Computed values

According to rev-vdW-DF2//r2SCAN+rVV10, initially bare tetragonal SrTiO3(001), SrO-ended, after replacing 5.0 O per nm² by S (1.21 nm² cell) has a vacuum level shift relative to the unmodified surface, referenced to the electrostatic potential deep in the slab of 2.60 eV.

According to HSE06//r2SCAN+rVV10, 4H-SiC(000-1) with one H on each top C atom, after adsorbing 1.0 HF per nm² (0.98 nm² cell) (remark: a rebuilt layer, which a real surface needn't reach; on the hexagonally stacked one of this polytype's two terraces; r2SCAN+rVV10 missed its lab check on level shifts) has a vacuum level shift relative to the unmodified surface, referenced to the electrostatic potential deep in the slab of 0.54 eV.

According to r2SCAN+rVV10, the initially clean α-Al2O3(1-102) surface with 4.1 O atoms per nm² each replaced by 2 Br (1.22 nm² cell) (remark: a rebuilt layer, which a real surface needn't reach) has a vacuum level shift relative to the unmodified surface, referenced to the electrostatic potential deep in the slab of 1.66 eV.

At the r2SCAN+rVV10 level, fluorinated rutile TiO2(110) in a reconstructed form, with terminal F and bridging F, after 3.5 O nm⁻² were each exchanged for 2 F (1.15 nm² cell) (remark: a rebuilt layer, which a real surface needn't reach; sensitive to the slab's thickness) shows a vacuum level shift relative to the unmodified surface, referenced to the electrostatic potential deep in the slab of -0.11 eV.

According to RPBE//r2SCAN+rVV10, a rutile-type GeO2(110) slab with 3.7 HCl per nm² adsorbed on its originally bare surface (1.07 nm² cell) (remark: sensitive to the slab's thickness) has a vacuum level shift relative to the unmodified surface, referenced to the electrostatic potential deep in the slab of -0.17 eV.

At the RPBE//r2SCAN+rVV10 level, initially bare Si0.5Ge0.5(100), with buckled dimers (p(2×2)), after adsorbing 3.3 O per nm² (1.23 nm² cell) (remark: a rebuilt layer, which a real surface needn't reach; one random arrangement of the alloy; r2SCAN+rVV10 missed its lab check on level shifts) shows a vacuum level shift relative to the unmodified surface, referenced to the electrostatic potential deep in the slab of 0.20 eV.

According to HSE06//r2SCAN+rVV10, formerly bare GaN(10-10) after exchanging 2.0 N per nm² for F at 3 F per N (0.99 nm² cell) has a vacuum level shift relative to the unmodified surface, referenced to the electrostatic potential deep in the slab of 2.60 eV.

According to rev-vdW-DF2//r2SCAN+rVV10, AlN(0001) (0.75 ML OH and 0.25 ML H2O filling the Al top sites) + 1.0 HF adsorbed per nm² (1.00 nm² cell) (remark: a rebuilt layer, which a real surface needn't reach; the polar slab has an unscreened field; the starting surface has a lower form) has a vacuum level shift relative to the unmodified surface, referenced to the electrostatic potential deep in the slab of 0.65 eV.

According to RPBE//r2SCAN+rVV10, initially bare hexagonal La2O3(0001), after replacing 0.8 O per nm² by 2 F each (1.20 nm² cell) has a vacuum level shift relative to the unmodified surface, referenced to the electrostatic potential deep in the slab of 0.04 eV.

At the rev-vdW-DF2//r2SCAN+rVV10 level, initially bare monoclinic WO3(001), after adsorbing 5.5 HCl per nm² (1.08 nm² cell) shows a vacuum level shift relative to the unmodified surface, referenced to the electrostatic potential deep in the slab of -0.15 eV.

According to HSE06//r2SCAN+rVV10, initially bare InP(110), after adsorbing 12.2 O per nm² (1.47 nm² cell) (remark: a rebuilt layer, which a real surface needn't reach; r2SCAN+rVV10 missed its lab check on level shifts) has a vacuum level shift relative to the unmodified surface, referenced to the electrostatic potential deep in the slab of 0.41 eV.

At the HSE06//r2SCAN+rVV10 level, originally adsorbate-free Si(100) with buckled dimer rows in p(2×2) order, with 6.8 I nm⁻² added by adsorption (1.18 nm² cell) (remark: r2SCAN+rVV10 missed its lab check on level shifts) shows a vacuum level shift relative to the unmodified surface, referenced to the electrostatic potential deep in the slab of 0.17 eV.

According to RPBE//r2SCAN+rVV10, restructured pre-fluorinated monoclinic HfO2(-111) carrying F, following adsorption of 3.1 HF molecules per nm² (1.31 nm² cell) (remark: a rebuilt layer, which a real surface needn't reach) has a vacuum level shift relative to the unmodified surface, referenced to the electrostatic potential deep in the slab of -0.87 eV.

At the r2SCAN+rVV10 level, the (10-10) surface of wurtzite ZnO with 3.0 HCl per nm² adsorbed on the bare surface (1.34 nm² cell) shows a vacuum level shift relative to the unmodified surface, referenced to the electrostatic potential deep in the slab of 0.42 eV.

At the rev-vdW-DF2//r2SCAN+rVV10 level, a rearranged form of amorphous SiO2 with F, after adsorbing 4.1 HF per nm² (1.45 nm² cell) (remark: a rebuilt layer, which a real surface needn't reach; one patch of a glass that a learned potential made) shows a vacuum level shift relative to the unmodified surface, referenced to the electrostatic potential deep in the slab of -0.03 eV.

At the HSE06//r2SCAN+rVV10 level, hydroxyl-covered MgO(111) with a starting bridging OH coverage of 13.1 nm⁻², after HCl adsorption to 2.2 nm⁻² (0.92 nm² cell) shows a vacuum level shift relative to the unmodified surface, referenced to the electrostatic potential deep in the slab of 2.69 eV.

At the HSE06//r2SCAN+rVV10 level, HCl-adsorbed bixbyite Y2O3(111) (3.1 HCl/nm², initially bare) (1.94 nm² cell) (remark: a rebuilt layer, which a real surface needn't reach) shows a vacuum level shift relative to the unmodified surface, referenced to the electrostatic potential deep in the slab of 0.24 eV.

At the r2SCAN+rVV10 level, initially bare α-MoO3(010), after adsorbing 1.5 HCl per nm² (1.29 nm² cell) (remark: the slab may be too thin) shows a vacuum level shift relative to the unmodified surface, referenced to the electrostatic potential deep in the slab of 0.00 eV.

According to RPBE//r2SCAN+rVV10, Ge(100)-(2×1), with one H on each dimer atom, after adsorbing 0.8 HCl per nm² (1.28 nm² cell) (remark: a rebuilt layer, which a real surface needn't reach; r2SCAN+rVV10 missed its lab check on level shifts) has a vacuum level shift relative to the unmodified surface, referenced to the electrostatic potential deep in the slab of 0.29 eV.

At the RPBE//r2SCAN+rVV10 level, the (10-10) face of beta-Si3N4, initially unpassivated, after 0.8 N per square nanometer are each substituted with 3 Br (1.32 nm² cell) (remark: a rebuilt layer, which a real surface needn't reach) shows a vacuum level shift relative to the unmodified surface, referenced to the electrostatic potential deep in the slab of -0.08 eV.

According to RPBE//r2SCAN+rVV10, the clean rutile SnO2(110) surface with 4.7 H nm⁻² adsorbed (1.29 nm² cell) (remark: a rebuilt layer, which a real surface needn't reach; electrons probably enter the slab's conduction band, so it's sensitive to the cell and method; sensitive to the slab's thickness) has a vacuum level shift relative to the unmodified surface, referenced to the electrostatic potential deep in the slab of -2.04 eV.

At the HSE06//r2SCAN+rVV10 level, initially bare m-ZrO2(-111) after adsorption of 3.0 HF/nm² (1.33 nm² cell) (remark: a rebuilt layer, which a real surface needn't reach) shows a vacuum level shift relative to the unmodified surface, referenced to the electrostatic potential deep in the slab of -0.22 eV.

At the HSE06//r2SCAN+rVV10 level, diamond(111), with one H on each top C atom, after replacing 4.6 H per nm² by F (0.88 nm² cell) (remark: r2SCAN+rVV10 missed its lab check on level shifts) shows a vacuum level shift relative to the unmodified surface, referenced to the electrostatic potential deep in the slab of 1.40 eV.

According to HSE06//r2SCAN+rVV10, initially unpassivated GaAs(110) with fluorine adsorbed to an areal density of 5.9 atoms/nm² (1.35 nm² cell) (remark: a rebuilt layer, which a real surface needn't reach; r2SCAN+rVV10 missed its lab check on level shifts) has a vacuum level shift relative to the unmodified surface, referenced to the electrostatic potential deep in the slab of 1.71 eV.